calcium copper vanadium oxide CaCu2V2O8 [P21/c, No. 14] by r2SCAN+U -> formation energy from the elements -2.10 eV atom⁻¹
tantalum palladium phosphide TaPd5P [P4/mmm, No. 123] by DFT (r2SCAN) -> formation energy from the elements -0.45 eV atom⁻¹
vanadium molybdenum gallium carbide V4Mo2Ga3C3 [C2/c, No. 15] by DFT (r2SCAN) -> formation energy from the elements -0.44 eV atom⁻¹
cobalt gallium titanium oxide CoGa2TiO6 [R3, No. 146] by r2SCAN+U -> formation energy from the elements -2.30 eV atom⁻¹
yttrium hafnium oxide Y4Hf3O12 [P-1, No. 2] by DFT (r2SCAN) -> formation energy from the elements -3.87 eV atom⁻¹
olivine-type Mn2SiS4 [Pnma] by DFT (r2SCAN) -> formation energy from the elements -0.97 eV atom⁻¹
intermetallic MgTaMn4 [F-43m, No. 216] by DFT (r2SCAN) -> formation energy from the elements 0.09 eV atom⁻¹
C16H20Cl2NiO10 [P-1, No. 2] by r2SCAN+rVV10 -> formation energy from the elements -0.53 eV atom⁻¹